Calculated properties

Q: What does HSE06 give for an iridium-for-aluminum substitution in sapphire (Al₂O₃) (charge -1, spin 1/2, about C1 symmetry, nucleus: O with 4 Al at 1.85 to 2.01 Å, 4.75 Å from the atom with the most spin)?
A: The principal component of A(¹⁷O) with the smallest absolute value is -4.58 MHz, the intermediate-magnitude principal value of the ¹⁷O hyperfine tensor is -4.59 MHz, the largest-magnitude principal value of the ¹⁷O hyperfine tensor is -7.62 MHz and the core-polarisation term of the isotropic ¹⁷O HFCC is 0.65 MHz.

Q: What does HSE06 give for a complex of a scandium-for-hafnium substitution and a sulfur-for-oxygen substitution in m-HfO₂ (charge 0, spin 1/2, on the O site with 3 Hf at a mean 2.08 Å, about C1 symmetry, nucleus: O with 3 Hf at 2.07 to 2.13 Å, 2.62 Å from the atom with the most spin) (remark: this charge is never the stable one)?
A: The principal component of A(¹⁷O) with the smallest absolute value is -1.23 MHz, the intermediate-magnitude principal value of the ¹⁷O hyperfine tensor is -1.42 MHz, the largest-magnitude principal value of the ¹⁷O hyperfine tensor is -12.9 MHz and the core-polarisation term of the isotropic ¹⁷O HFCC is 2.97 MHz.